monoclinic CoCu4Al5 (C2/m), (100)-oriented surface, 15.0 Å thick by HISS (remark: doubtful: it includes the strain energy of another functional's geometry) → surface energy γ 1.70 J/m²
rhombohedral Ge2Bi2Te5 (R3m), Sb_Bi center (site 2 of 2), on 1 of 8 sublattice sites by PET-OMat-S (machine-learned potential) (remark: doubtful: it includes the strain energy of another functional's geometry) → ΔE_sub 0.17 eV
β-plumbic oxide (P42/mnm), substitutional vanadium impurity at the Pb site, on 1 of 8 sublattice sites by DFT-HSE06 → calculated widest DOS gap near the Fermi level EF 0.466 eV, calculated energy gap between occupied and unoccupied states 0.000 eV; vs measured: undoped PbO2 (β, P42/mnm): optical gap = 1.7 eV
Sc3Cu2Al (P4/mmm), neutral Al-on-Sc antisite (8-fold site), 24-atom cell by DFT-PBEsol → density of states within about 0.4 eV of the Fermi energy 0.706 states/eV per atom
Rb2AgRhCl6, (10-10) thin film, thickness: approx. 12 Å, indexing: ordered cell by HISS → ionization energy 6.49 eV
monoclinic Mg4RuRhIrAu (P2/m) by SCAN (remark: doubtful: it includes the strain energy of another functional's geometry) → mixing enthalpy with respect to R-3m Mg4Rh2IrAu and R-3m Mg4Ru2IrAu 2.642 meV per atom
orthorhombic Ca2PdCuAl4 (Amm2), (010)-oriented surface, 4.2 Å thick by HISS → vacuum work function 3.10 eV
orthorhombic ScZnCrO4 (Imma), neutral Cr_Sc center, simulation box of 28 atoms by DFT-r2SCAN → total magnetization of the cell 3 Bohr magnetons, maximum spin magnetic moment on a single atom 2.578 Bohr magnetons
triclinic GeBiTe3 (P-1), Ga_Ge center, on 1 of 6 sublattice sites by DFT-HSE06 → ΔE_sub -0.93 eV
cubic NbNi5 (F-43m) by DFT-PBEsol → density of states within about 0.4 eV of the Fermi energy 0.978 states/eV per atom, Hill-averaged shear modulus GH 115.9 GPa, Hill-averaged Young's modulus 299.3 GPa, single-crystal elastic constant C11 376.3 GPa, single-crystal elastic constant C12 169.5 GPa, single-crystal elastic constant C44 125.2 GPa
rhombohedral Ir3Pt (R-3m) by HSE03 → calculated bandgap energy 0.00 eV
scheelite zirconium orthogermanate, Ce_Zr center, on 1 of 4 sublattice sites by DFT-PBEsol → unit-cell edge length a 4.911 Å, c-axis lattice parameter 10.69 Å, ⟨d⟩ from the doped site to its 8 NNs 2.315 Å, relative change in mean atomic volume 3.350 %
hexagonal YbCuSb (P63/mmc), Pd_Cu center, on 1 of 8 sublattice sites by DFT-r2SCAN (remark: doubtful) → ΔE_sub -1.02 eV
tetragonal MgCo4Ge6 (I-42m), (001)-oriented surface, 4.3 Å thick by DFT-r2SCAN → surface energy γ 1.59 J/m²
trigonal KLi2AcBi2 (P-3m1), Cd_Li center, on 1 of 8 sublattice sites by DFT-PBEsol → calculated widest DOS gap near the Fermi level EF 0.215 eV, calculated energy gap between occupied and unoccupied states 0.000 eV
orthorhombic Y2PdAuAl4 (Amm2), (010)-oriented surface, 6.5 Å thick by DFT-HSE06 → density of states within about 0.2 eV of the Fermi energy 0.543 states/eV per atom